## α-cristobalite SiO2(101) with 4.9 single silanols per nm², Cl atom (in BCl2; bonded to B; one of 2 alike) of the adsorbed product of the step O-H* + BCl3 → O-BCl2* + HCl, coverage 0.61 per nm²
r2SCAN on r2SCAN+rVV10 geometries results
remark: the product may have lower forms
Bader charge of Cl (ground state): -0.70 e
Bader charge of Cl (with the core hole, counting its charge): 0.06 e
adsorbate's gain of Bader electrons with the core hole (which overstates the charge transfer): 0.14
range of the initial-state Cl 2p3/2 shifts over the like atoms (highest less lowest): 0.14 eV

## the reaction CH3C(CH3)N* → CH3C(CH2)N* + H* on Si-terminated Mo3Si(110)
rev-vdW-DF2 results
C-H distance in the transition state (breaking bond): 1.62 Å
magnitude of the transition state's imaginary frequency (rigid slab): 827 cm-1
net Bader charge on the adsorbate in the transition state: -1.36 e
zero-point correction to the forward barrier: -0.17 eV

## dangling bond on an N atom bonded to two Si, near the Si3N4–Si(001) interface, 0.0 Å into the Si from interface 2, total charge +1, reaction: among the atoms of N-H + H in a bond of the channel, a step that breaks Si-H and Si-H and forms Si-Si and N-H
HISS results
remark: one path at one site in one model; a more direct path may be much lower; the same calculation in HSE06 missed its lab check
energy of the transition state relative to the neutral dangling bond alone, H2 in the gas and a hole at the valence edge of Si: -1.93 eV

## reaction Rh(EtCp)* + O* → Rh* + cyclo[C(CH2CH3)(O)CHCHCHCH]* on Rh(111)
rev-vdW-DF2 results
remark: this method missed its lab check; the saddle is only one stage's, and another may be higher; a much lower path may exist; DFT didn't follow the whole path
activation barrier from the separately adsorbed reactants: 1.81 eV

## •Si≡O3 center with H added close to the SiO2/4H-SiC{0001} interface, 4.6 Å into the amorphous SiO2 from interface 1, the Si face, (0001), of 4H-SiC against SiO2
HISS results
remark: one site in one model; a lower structure may be missing; the same calculation in HSE06 missed its lab check
binding energy (positive if bound) relative to a free H atom (charge 0 before and after): 4.31 eV
binding energy (positive if bound) relative to a free H atom (Fermi level at the VBM of 4H-SiC): 1.90 eV
binding energy (positive if bound) relative to a free H atom (Fermi level at mid-gap of 4H-SiC): 3.74 eV
binding energy (positive if bound) relative to a free H atom (Fermi level at the CBM of 4H-SiC): 4.27 eV

## SiH2I2 on θ-TaN(0001), clean Ta-terminated slab, coverage 1.12 per nm², reacted: split into SiH2 (on Ta) and 2 × I (on Ta), 2 I-Si bonds opened
rev-vdW-DF2 results
remark: the surface is metastable, as it has a lower form
shortest bond from adsorbate Si to surface Ta: 2.52 Å

## dissociation of Al(N(CH3)2)3Br* into Al(N(CH3)2)3* and Br* on Al/Sc-terminated Al3Sc(111)
harmonic transition-state theory on rev-vdW-DF2 results
remark: this method missed its lab check on barriers
log10 of the forward rate constant in s⁻¹ (200 °C): 8.8
log10 of the forward rate constant in s⁻¹ (300 °C): 9.9
log10 of the forward rate constant in s⁻¹ (400 °C): 10.6
log10 of the backward rate constant in s⁻¹ (300 °C, per site at unit coverages): 5.4

## neutral Li atom interacting with a neutral Ir atom in vacuum, lowest electronic state found
scalar-relativistic r2SCAN results
highest occupied orbital energy (0.4 Å apart): -6.81 eV
highest occupied orbital energy (0.45 Å apart): -6.36 eV
highest occupied orbital energy (0.5 Å apart): -6.03 eV
highest occupied orbital energy (0.6 Å apart): -5.60 eV
highest occupied orbital energy (0.7 Å apart): -5.35 eV
highest occupied orbital energy (0.8 Å apart): -5.17 eV

## (11-20) 180° domain wall in wurtzite Al0.750Yb0.250N, the armchair inversion boundary, one random arrangement of 240 sites
LDA on r2SCAN+rVV10 geometries results
remark: not checked against measurements
wall energy: 254 mJ/m²
mean barrier for the wall to move one step, held flat: 183 mJ/m²

## gaseous AlC4Cl2H10NO in the saturated vapor over solid Al2(dmae)2Cl4, molecular crystal, space group P21/c, 2 formula units per primitive cell, hypothetical packing copied from the Ga analogue
r2SCAN-D4//rev-vdW-DF2 results
remark: the same calculation in rev-vdW-DF2 missed its lab check on differences between like compounds; melting and decomposition are ignored; this method overstates metal-organics' vapor pressures, on average over tenfold
mole fraction (at the temperature where the vapor pressure is 1 Torr): 0.00037

## 2×1-reconstructed Si(001), otherwise H-terminated, reaction SiHCl3(g) → SiHCl2* + Cl* (dissociative adsorption; SiHCl2 goes to the As atom and Cl to the Si atom) at the two atoms of one dimer (bare Si and bare As), 2.36 nm² cell
RPBE//r2SCAN+rVV10 results
remark: r2SCAN+rVV10 missed its lab check on barriers
activation barrier (from the adsorbed state): 1.17 eV
transition-state energy (relative to the separated reactants): 1.40 eV
reverse barrier: 0.91 eV
overall barrier (largest rise from any state to a later one): 1.40 eV

## (100)-oriented TiO2/SnO2 superlattice in the rutile structure, 2 and 1 cation planes in turn, stress-free, space group Pnn2
r2SCAN+rVV10 results
remark: not checked against measurements; the rutile cell can't hold a distortion that may lower it
effective coordination number of Sn: 6
largest displacement of Sn from its ideal site: 0.00 Å
largest displacement of O from its ideal site: 0.07 Å

## Ru(acac)3 adsorbed on Al-terminated RuAl(100), acac: acetylacetonate
detailed balance with unit sticking on rev-vdW-DF2 results
remark: this method missed its lab check on binding energies
log10 of the desorption rate constant in s⁻¹ (200 °C): -15.2
log10 of the desorption rate constant in s⁻¹ (300 °C): -8.7
log10 of the desorption rate constant in s⁻¹ (400 °C): -4.2

## amorphous InGaZnO4, O atom (bonded to 2 Ga and 1 Zn; 3.45 Å from the defect) at an O vacancy (charge +2; the missing O was bonded to 1 In and 2 Ga; nearest metals Ga at 1.9 Å, Ga at 2.2 Å, In at 2.3 Å, Zn at 2.8 Å and Zn at 2.9 Å)
HSE06 on r2SCAN geometries results
remark: such values missed their lab check; a learned potential made the glass
quadrupole coupling C_Q of ¹⁷O: 4.54 MHz

## Cu (copper) (No. 225), freestanding (100) thin film (t = 0.18 nm), 1 atomic layer
RPBE on rescaled r2SCAN geometries results
density of states at the Fermi level: 0.307 states/(eV atom)

## alpha-Al2O3 (R-3c), Sr on Al's site
DD-RSH-CAM results
remark: a lower state may be missing; a further charge may be stable; this method missed its lab check
highest stable charge: 1 e
lowest stable charge: -1 e

## gaseous TeCl3⁺, singlet, cation of: tellurium trichloride
ωB97X-D3(BJ) results
Te-Cl distance (center to ligand): 2.241 Å
Cl-Te-Cl angle: 99 degrees

## Fe substituting for Ga, with H added, near the a-Al2O3/a-InGaZnO4 interface, 2.3 Å into the amorphous InGaZnO4 from interface 1
TASK results
remark: one site in one model; the glass itself may hold the carrier; the same calculation in HSE06 missed its lab check
transition level above valence band of amorphous InGaZnO4 (+2/+1): 0.14 eV

## gas-phase dissociative ionization e⁻ + WCl5(NCMe) → WCl5 + MeCN⁺ + 2 e⁻, NCMe: acetonitrile
B2GP-PLYP-D3(BJ)//ωB97X-D3(BJ) results
remark: not checked against measurements
thermochemical threshold energy at 0 K: 12.97 eV

## the reaction HF* → F* + H* on W(110)
RPBE//rev-vdW-DF2 results
activation barrier from the adsorbed reactant: 0.14 eV
energy of the transition state relative to the gas-phase reactant: 0.10 eV

## (0001) face of ruthenium with one cobalt atom incorporated substitutionally in its first atomic layer
BEEF-vdW on rescaled rev-vdW-DF2 geometries results
remark: the same calculation in rev-vdW-DF2 missed its lab check on pure metals; reference state: a lower magnetic state may have been missed
segregation energy (from the like site 4.2 Å deep, negative if this site is favored): -0.23 eV

## zinc-blende Si0.5Ge0.5, complex of a silicon vacancy defect and interstitial fluorine, an ordered alloy, net spin 1 μB at charge 0 and 2 μB at charge -1
DFT (r2SCAN) results
remark: the same atoms are lower as another defect; the spin is unsure; this method missed its lab check
transition level above valence band (0/-1): 0.41 eV
transition level below conduction band (0/-1): 0.36 eV

## RuH2(PF3)4* ⟶ RuH(PF3)4* + H* dissociation on the mixed Ru/Si-terminated (110) facet of RuSi (CsCl type)
harmonic transition-state theory on r2SCAN+rVV10//rev-vdW-DF2 results
remark: the same calculation in rev-vdW-DF2 missed its lab check on barriers
log10 of the forward rate constant in s⁻¹ (200 °C): 10.0
log10 of the forward rate constant in s⁻¹ (300 °C): 10.5
log10 of the forward rate constant in s⁻¹ (400 °C): 10.9
log10 of the backward rate constant in s⁻¹ (300 °C, per site at unit coverages): 9.1
log10 of the reaction probability per collision from the gas (300 °C): 0.0

## gaseous P(OiPr)3
PBE0-D3(BJ) results
dipole moment: 1.73 D
HOMO energy: -6.75 eV
theoretical HOMO-LUMO gap: 6.57 eV
zero-point energy: 782.0 kJ/mol
standard entropy at 298 K: 549 J/(mol K)
harmonic wavenumber of the strongest infrared band: 1002 cm-1